Calculated properties

PN9 (R-3, #148) by rev-vdW-DF2 → conduction-band effective mass 2.07 m₀
chalcopyrite zinc silicon arsenide (I-42d, #122), +3.6% uniaxial strain along [001] by r²SCAN → conduction-band effective mass 0.32 m₀
In7GaSe4S4 (P3m1, #156), at 1 GPa by r²SCAN+D3(BJ) → conduction-band effective mass 0.17 m₀
GeTeF6 (R-3, #148), at 15 GPa by PBEsol (remark: doubtful) → conduction-band effective mass 0.75 m₀
MgHgCdTe3 (P3m1, #156) by r²SCAN → conduction-band effective mass 0.07 m₀
C2Cl4N3P (Cmcm, #63), at 1.5 GPa by r²SCAN+rVV10 → conduction-band effective mass 3.11 m₀
CuC2N3 (Cmcm) by HSE06+D3(BJ) → conduction-band effective mass 0.38 m₀
Na2Ta2Se3S (P3m1), -2% biaxial strain in the (0001) plane by r²SCAN → conduction-band effective mass 0.46 m₀